Calculated properties

| Compound | Space group | Theory | Remark | Result |
|---|---|---|---|---|
| Nd$_{2}$CuAlO$_{6}$ | No. 14 | HSE | 4f levels left out | calculated band gap 2.5 eV |
| Mg$_{2}$VO$_{3}$ | No. 8 | r2SCAN+U | - | calculated band gap 2.2 eV |
| (103) Ni$_{3}$Pd$_{2}$Cu surface | No. 123 | r²SCAN | - | surface energy γ 1.6 J m-2 |
| InMo$_{2}$N$_{3}$ | No. 63 | r²SCAN | - | volume per atom 11 Å3/atom |
| Y$_{4}$FeAs$_{4}$O | No. 107 | r2SCAN+rVV10 | - | volume per atom 21 Å3/atom |
| (001) Nb$_{2}$Mn surface | No. 136 | r²SCAN | - | WF 3.9 eV |
| LuAg3Br6 | P2/m | r2SCAN+rVV10 | - | mass per unit volume 5.90 g/cm^3; energy relative to competing phases 9 meV per atom; energy of cohesion 3.38 eV atom⁻¹ |
| NbSbS$_{3}$ | No. 62 | optB86b-vdW | - | volume per atom 21 Å3/atom |
| CrVTe$_{4}$ | No. 11 | r2SCAN+rVV10 | - | mass per unit volume 6.38 g/cm^3; energy relative to competing phases 54 meV per atom; energy of cohesion 3.53 eV atom⁻¹ |
| tetradymite-type Sb2Te2Se | R-3m | r2SCAN+D4 | - | mass per unit volume 6.13 g/cm^3; energy relative to competing phases -12 meV per atom |
| AgSbTeS | No. 12 | vdW-DF3-opt2 | - | formation energy from the elements -0.1 eV atom⁻¹ |
| Mn$_{22}$AgB$_{6}$ | No. 225 | r²SCAN | - | maximum local moment m$_{max}$ 3.60 μB; saturation magnetization 0.22 T; abs((N_↑ − N_↓)/(N_↑ + N_↓)) at E$_{F}$ 20 %; energy of the lowest non-ferromagnetic order relative to the ferromagnetic state -233.3 meV per magnetic atom |